GeSi4 [Cm, monoclinic], ε_biax = +1% in the (100) plane / PBE0@PBE / calculated lowest direct bandgap: 2.146 eV
Al5PAs2Sb2 [Cm, monoclinic], uniaxially strained by +2.4% along [001] / PBE / V/N: 25.7 Å3/atom
Li2TaVO6 [R-3, rhombohedral], using the Li2TaNbO6 cell parameters / PBE / calculated lowest direct bandgap: 1.380 eV
Al3V3N8 [Pm, monoclinic] / PBEsol / a: 7.568 Å / b-axis length: 3.156 Å / unit cell dimension c: 7.895 Å / mass density: 3.411 g/cm^3 / mean NN distance: 1.806 Å / cell angle beta (conventional cell): 116.8 deg
InSb, ε_biax = +1% in the (111) plane / PBE / a: 6.667 Å / mass density: 5.303 g/cm^3 / mean NN distance: 2.876 Å / shortest Sb–X distance (X in the first shell): 2.876 Å / maximum first-shell Sb–neighbour separation r_max: 2.891 Å / strain along the (111) plane normal: -0.590 %; vs experiment: unstrained InSb (F-43m): density = 5.775 g/cm³ (298 K); unstrained InSb (zincblende, F-43m): a = 6.479 Å
Sb2SSeTe [R3m, rhombohedral] / PBE+D3(BJ) (remark: without LO-TO splitting) / ω_max(Γ): 230 1/cm
P4S5 [P21/m], +1.8% shear strain between [100] and [010] / rev-vdW-DF2 (remark: doubtful) / hole effective mass (harmonic mean over directions): 1.732 m_0
CuZr [Cmcm, orthorhombic], ε_biax = -1.5% in the (100) plane / PET-OMat-S (machine-learned potential) / V/N: 17.3 Å3/atom
HfMoN2 [P-3m1], P-3m1 order with 8% unlike pairs / PET-OMat-S (machine-learned potential) / V/N: 11.1 Å3/atom
HfTi3Si4 [Pm], -1.2% biaxial strain in the (001) plane / PBE / maximum first-shell Si–neighbour separation r_max: 2.858 Å / strain along the (001) plane normal: 1.063 %
Mn3Pd3AsP2 [P-62m, hexagonal] / r2SCAN / calculated Eg: 0.00 eV
CoNiPBr [P3m1, trigonal] / PBE / mean Fermi velocity ⟨vF⟩: 3.043 10⁵ m/s / maximum site-projected spin moment: 1.853 μB
ZnGeN2 [P-6m2, hexagonal] / LDA (remark: doubtful) / DOS near EF (about ±0.2 eV): 0.312 states/eV per atom
BVC2 [R3m, rhombohedral] / r2SCAN / DOS near EF (about ±0.2 eV): 0.079 states/eV per atom
MnNi4Co5 [P3m1, trigonal], +3% uniaxial deformation along [1-100], cell otherwise fixed / PBEsol / DOS near EF (about ±0.2 eV): 1.269 states/eV per atom / spin polarization P close to the Fermi level: -47.27 % / maximum site-projected spin moment: 1.751 μB / energy relative to the unstrained structure: 10.82 meV per atom / uniaxial normal stress (compression negative): 10.55 GPa
Ga3AlP4 [P3m1], -2% uniaxial strain along [0001] / LDA / CBM effective mass: 0.17 m_0
TiSiO4 [Pmc21, orthorhombic] / PBE / mass density: 1.985 g/cm^3 / mean NN distance: 1.689 Å / a: 5.659 Å / b-axis length: 7.750 Å
Ti2CoNiGe2 [Pmn21, orthorhombic] / PBE / V/N: 14.0 Å3/atom
WSTe [R3m, rhombohedral] / MACE-MPA-0 (machine-learned potential) (remark: doubtful: it includes the strain energy of another functional's geometry) / E_form: -0.39 eV/atom
Cd2Al3GaS8 [C2, monoclinic] / PET-OMAD-S (machine-learned potential) / V/N: 22.1 Å3/atom
Pu2C3-type Y2C3, ε_biax = +1.5% in the (001) plane / SevenNet-0 (machine-learned potential) / energy relative to the unstrained structure: 4.395 meV per atom / mean in-plane stress σ∥ (positive = tensile): 3.297 GPa
C14 TiMn2, ε_biax = +2% in the (0001) plane / r2SCAN / DOS near EF (about ±0.4 eV): 1.251 states/eV per atom / energy relative to the unstrained structure: 10.69 meV per atom / mean in-plane stress σ∥ (positive = tensile): 6.730 GPa
defect chalcopyrite ZnGa2Se4 [I-4, tetragonal], ε_biax = +1% in the (001) plane / PET-OMat-S+D3(BJ) (machine-learned potential) / V/N: 24.0 Å3/atom
C15 CaPd2 [Fd-3m], at 6 GPa / PBE / minimum optical phonon frequency ω_min at the Γ point (imaginary modes negative): 65.11 1/cm
ScGe2SbSe5, sheet / HSE06 / calculated lowest direct bandgap: 0.965 eV
BaPbHf2O6 [P4/mmm], +3.6% shear strain between [100] and [001] / HSE06@PBE / calculated lowest direct bandgap: 4.895 eV
TcO2 [P42/mnm, tetragonal] / PBEsol / V/N: 10.4 Å3/atom
Ga6Al2NP7 [Pm], +1.6% biaxial strain in the (100) plane / MACE-MPA-0+D3(BJ) (machine-learned potential) / energy relative to the unstrained structure: 4.847 meV per atom / mean in-plane stress σ∥ (positive = tensile): 2.528 GPa
SbFeO3 [R3m], +1.5% uniaxial strain along [1-100] / PET-OMat-S (machine-learned potential) / V/N: 13.9 Å3/atom
HfTiO2S2 [Cmmm, orthorhombic], pressure: 12 GPa / MACE-MPA-0 (machine-learned potential) / V/N: 14.5 Å3/atom
SnGe3Si2N8 [Pm, monoclinic], -1.5% uniaxial deformation along [100], cell otherwise fixed / PBEsol / mean NN distance: 1.794 Å / shortest Si–X distance (X in the first shell): 1.703 Å / maximum first-shell Si–neighbour separation r_max: 1.802 Å
Y3PbC [Pm-3m, cubic] / WC / DOS near EF (about ±0.2 eV): 0.465 states/eV per atom